| compound | space group | system | method | result |
|---|---|---|---|---|
| Ba3Sr3Pb2SbGe3 | C2 | +1% biaxial strain in the (010) plane | r²SCAN | largest Ge–ligand distance in the first coordination shell 2.917 Å; strain perpendicular to the (010) plane -0.619 % |
| orthorhombic Ge2Si11C | #44 | under 3 GPa pressure | r²SCAN | largest Ge–ligand distance in the first coordination shell 2.341 Å; volume strain εV -2.771 % |